compound, space group, case, functional, mean outward shift of the defect site's first shell of neighbours [Å], largest shift of a host atom [Å]
Y5Co2Pt, Fmmm, "neutral Pt vacancy, 32-atom cell", r2SCAN, 0.056, 0.081
B4PAsSb2, I-42m, "neutral B vacancy, 32-atom cell", r2SCAN, 0.013, 0.175
Au-Cu compound Au13Cu3, "Amm2, #38", "neutral Au vacancy (site 6 of 7), 32-atom simulation cell", r2SCAN, -0.059, 0.149
Sr-Ni-Al compound SrNi2Al9, "P6/mmm, #191", "neutral Al vacancy (2-fold site), 24-atom simulation cell", r2SCAN, 0.003, 0.068
Hf1 K2 O6 Te1, "Fm-3m, #225", "neutral O vacancy, 40-atom simulation cell", r2SCAN, 0.033, 0.267
Cs4 O5 Sb2, "Cm, #8", "neutral Cs vacancy (site 4 of 4), 44-atom simulation cell", PBEsol, 0.178, 0.395
tantalum titanium carbide Ta2TiC3, "P-3m1, #164", "neutral Ti vacancy, 48-atom simulation cell", r2SCAN, 0.069, 0.086
YCu3Al2, P6/mmm, "neutral Cu vacancy, 36-atom cell", r2SCAN, 0.011, 0.103
Pd-Au-Cu compound Pd5Au2Cu, "Pbam, #55", "neutral Au on the Cu site, 32-atom simulation cell", r2SCAN, 0.042, 0.070
indium gallium arsenide In5Ga2As7, "R3m, #160", "neutral Ga vacancy (site 2 of 2), 42-atom simulation cell", r2SCAN, -0.087, 0.470
Al1 As4 In5 Sb2, "P3m1, #156", "neutral In on the As site (site 2 of 4), 36-atom simulation cell", r2SCAN, 0.137, 0.173
titanium iridium germanide Ti2IrGe2, "P4/mnc, #128", "neutral Ir vacancy, 40-atom simulation cell", r2SCAN, -0.168, 0.257